Simulation summary

rev-vdW-DF2 run on SiHI2 adsorbed on Si-terminated C49-TiSi2(021) (axes a < c < b) (remark: this method missed its lab check; the surface itself rearranges; some starts fell apart, so it may be short-lived) finished: formation energy (against HI(g), SiH4(g) and H2(g)) = -2.74 eV
DFT-r2SCAN run on (211) twin boundary in rutile TiO2 (remark: may depend on the cell's size) finished: shortest O-O distance = 2.50 Å, shortest O-Ti distance = 1.74 Å, shortest Ti-Ti distance = 2.94 Å
ωB97M-V/SMD//B3LYP-D4 with no outer waters and a literature proton hydration energy run on aqueous half-reaction [Cu(H2O)6]³⁺ + e⁻ ⇌ [Cu(H2O)6]²⁺ (remark: this method missed its lab check; the method's mean absolute error on like measurements is 0.49 V) finished: standard reduction potential vs SHE = 3.80 V
r2SCAN on r2SCAN+rVV10 geometries run on (0001) surface of ruthenium with every fcc hollow occupied by one hydrogen atom, C atom (in C6H19N2Si, which has no bond to the surface; bonded to 3 H and N; C-N 1.49 Å; one of 3 alike) of reacted SiMe2(NMe2)2 (turned into C6H19N2Si (with H from the slab, with no bond to the surface)), coverage 0.99 per nm² (remark: other products may be lower; the hole is probably overscreened in this small cell; a charge-transfer final state, so the main line may lie higher) finished: Bader charge of C (with the core hole, counting its charge) = -0.83 e, adsorbate's gain of Bader electrons with the core hole (which overstates the charge transfer) = 0.47
optB88-vdW//rev-vdW-DF2 run on HI on Al/Ni-terminated NiAl(110) (remark: the same calculation in rev-vdW-DF2 missed its lab check; some starts fell apart, so it may be short-lived) finished: adsorption energy (negative if bound) = -0.40 eV
transition-state theory on HSE06-D3(BJ)//r2SCAN+rVV10 run on amorphous HfO₂ with 6.7 OH/nm², reaction O-H* + PH2(tBu) → O-PH(tBu)* + H2 (PH2(tBu) = (tert-butyl)phosphine), 1.19 nm² cell, gas at 10 Pa (remark: r2SCAN+rVV10 missed its lab check on sticking probabilities; one patch of a glass that a learned potential made; other bonds change too; with estimated vibrations) finished: Arrhenius activation energy of the reaction from the adsorbed state (250 °C) = 2.16 eV, log10 of the rate constant of the reaction from the adsorbed state in s⁻¹ (250 °C) = -9.2, log10 of the reverse rate constant in s⁻¹ (250 °C) = 8.8, log10 of the reaction probability per collision (250 °C) = -15.5
r2SCAN+rVV10 run on polar Pca2₁ phase of ZrO₂ with 3.12 cat.% Ce, stress-free, one quasi-random Zr31CeO64 cell finished: mean static permittivity (at fixed strain) = 25.7, static permittivity along the long axis a (at fixed strain) = 21.9, static permittivity along b (at fixed strain) = 27.4, static permittivity along the polar axis c (at fixed strain) = 27.7
r2SCAN+rVV10//rev-vdW-DF2 run on HCOOH* dissociation to HCOO* + H* at the (111) surface of molybdenum (remark: not checked against measurements) finished: reaction energy (each species adsorbed separately) = -1.19 eV